First-principles data

Compound  Space group  Case  Theory  Result
L12 MnPt3  Pm-3m, cubic  Al atom occupying a Mn lattice site (AlMn), 1 in every 8 substituted  PBEsol  substitution energy -1.55 eV
Cs2CrF6  Fm-3m  (110) surface, 6.3 Å film  r²SCAN+rVV10  largest single-site spin moment (m_max) 1.698 Bohr magnetons
MnAu2Ag  I-4m2, tetragonal  (100) surface, film 8.0 angstroms in thickness  HSE06  net magnetic moment μ 1.18 μB per atom
3R-AgAlO2  -  -  r2SCAN  median of the energy distribution of optical transitions 5.380 eV